First-principles data

With PET-OMAD-S (machine-learned potential), we obtain for orthorhombic HfTi₂Cu₄Si₄ (space group Imm2) an average volume per atom of 13.7 Å3/atom.

With GGA-PBEsol, we obtain for a (110)-cut slab of GdPdBi (approximately 12 Å thick) a work function of 3.68 eV.